Simulation summary

Compound & Case & Functional & Result \\
\hline
the gas-phase ligand exchange NbF5 + AlH3 → NbHF4 + AlH2F & - & ωB97X-D3(BJ) & new Nb–H bond length in the first product 1.73 Å; Mayer's bond order for the new niobium-hydrogen bond in the first-listed product 0.96; first product's Hirshfeld charge on niobium 1.05 e; Al-F distance (new bond, second product) 1.66 Å; BO_Mayer(Al–F) of the new bond in product 2 1.08; q$_{Hirshfeld}$(Al) in product 2 0.61 e \\
gaseous NbH4⁻ & triplet, anion of: niobium tetrahydride & ωB97X-D3(BJ) & center–ligand internuclear distance R(Nb–H) 1.848 Å; smallest angle between two Nb–H bonds at the same Nb atom 109 °; largest ∠H–Nb–H 110 ° \\
gas-phase ligand exchange Nb(N(CH3)2)5 + AlH3 → NbH(N(CH3)2)4 + AlH2(N(CH3)2) & - & ωB97X-D3(BJ) & new Nb–H bond length in the first product 1.74 Å; Mayer's bond order for the new niobium-hydrogen bond in the first-listed product 0.91; first product's Hirshfeld charge on niobium 0.76 e; Al-N distance (new bond, second product) 1.77 Å; BO_Mayer(Al–N) of the new bond in product 2 1.20; q$_{Hirshfeld}$(Al) in product 2 0.49 e \\
the gas-phase insertion NbH3Cp2 + SiH2 → NbH2(SiH3)Cp2 & - & ωB97X-D3(BJ) & d(Nb-H) for the reacting bond of reactant 1 1.74 Å; Mayer bond order (MBO) of the reactive Nb–H bond in the first reactant 0.85; Nb Hirshfeld charge (first reactant) 0.41 e \\